Within DFT-r2SCAN, β-platinum(IV) oxide (at 300 kelvin) is found to have a frequency below which heat is carried (50%) of 128 cm-1 and a frequency below which heat is carried (90%) of 202 cm-1.
Within HSE06 + spin-orbit coupling, p-type carriers in AuLaBaS$_{3}$ [Cmcm] is found to have a Seebeck coefficient at 300 K (doping 1e+18 per cm³) of 489 μV/K, a Seebeck coefficient at 300 K (doping 1e+19 per cm³) of 296 μV/K, a Seebeck coefficient at 300 K (doping 1e+20 per cm³) of 139 μV/K and a Seebeck coefficient at 300 K (doping 1e+21 per cm³) of 67 μV/K.
Within r²SCAN + spin-orbit coupling, CoHfP [Pnma] (remark: The undoped crystal's own electrons and holes change the coefficient by 10 μV/K or more up to 10²¹ per cm³ at 300 K, up to 10²¹ at 600 K and up to 10²¹ at 900 K, and the second set's often at heavier doping and lower temperature too. Those values, of which some even have their sign reversed, hang on the overlap, and on giving electrons and holes the same relaxation time. r2SCAN can close a real gap. HSE06 gives these bands no gap) is found to have a undoped Seebeck coefficient (c, 300 K) of -77 μV/K, a undoped Seebeck coefficient (c, 600 K) of -72 μV/K and a undoped Seebeck coefficient (c, 900 K) of -70 μV/K.
Within DFT-r2SCAN, Ca3HfZr2N6 [C2/m] (at 300 K) is found to have a frequency below which heat is carried in 100 nm grains (50%) of 170 cm-1 and a frequency below which heat is carried in 100 nm grains (90%) of 355 cm-1.
Fe$_{3}$OF$_{5}$ [C2/m] was studied in r²SCAN+U, where its highest phonon frequency equals 746 cm-1, its mean phonon frequency equals 284 cm-1, its Debye temperature of the mean phonon frequency equals 545 K, its widest phonon gap equals 47 cm-1, its zero point energy equals 52.8 meV/atom and its isochoric specific heat at 298 K equals 0.677 J/(g K).
Within HSE06 + spin-orbit coupling, CB electrons in ordered Al$_{2}$CSe$_{0.5}$S$_{0.5}$ [I-4] is found to have a Seebeck coefficient at 300 K (doping 1e+18 per cm³) of -349 μV/K, a Seebeck coefficient at 300 K (doping 1e+19 per cm³) of -165 μV/K and a Seebeck coefficient at 300 K (doping 1e+20 per cm³) of -59 μV/K.
Within DFT-r2SCAN, GaInZnS$_{4}$ [I-4] is found to have a vibrational free energy (50 K) of 39 meV/atom, a vibrational free energy (100 K) of 36 meV/atom, a vibrational free energy (200 K) of 19 meV/atom, a vibrational free energy (298 K) of -7 meV/atom, a vibrational free energy (600 K) of -130 meV/atom and a vibrational free energy (1000 K) of -351 meV/atom.
CaMnS$_{2}$O$_{8}$ [C2/m] was studied in r²SCAN+U (remark: has imaginary modes), where its most imaginary phonon frequency equals -48 cm-1, its highest phonon frequency equals 1254 cm-1 and its highest longitudinal phonon frequency at gamma equals 1254 cm-1.